Calculated properties

| compound | space group | case | functional | result |
|---|---|---|---|---|
| Ni2In2Sb | #164 | on the lattice of Au2In2Sb | HSE06 | calculated electronic band gap 0.00 eV |
| KTaO3 | Pm-3m | +1.8% shear strain between [001] and [110] | r2SCAN | average nearest-neighbor distance ⟨dNN⟩ 2.156 Å; shortest Ta–neighbor distance in the first coordination shell 1.994 Å; distance from tantalum to the furthest atom in its first coordination sphere 1.996 Å |
| La2AgC | #166 | - | r2SCAN+SOC | enthalpy of formation -0.19 eV per atom |
| Sc2AuAl3 | #25 | - | r2SCAN | enthalpy of formation -0.65 eV per atom |